Calculated properties

## missing O atom with N added, near the boundary of amorphous La2O3 on amorphous SiO2, distance from interface 1 into the amorphous La2O3: 1.8 Å
HISS results
remark: one site in one model; includes a wider rearrangement of the stack; the same calculation in HSE06 missed its lab check
ε(+1/-1) − E_VBM, a-La2O3: 3.08 eV

## O vacancy with 2 added H atoms near the amorphous La2O3/amorphous HfO2 interface, distance from interface 1 into the amorphous HfO2: 0.5 Å
TASK results
remark: one site in one model; a metastable level in HSE06; the glass itself may hold the carrier; its depth differs with its charge; the same calculation in HSE06 missed its lab check
ε(+1/0) − E_VBM, a-La2O3: 0.72 eV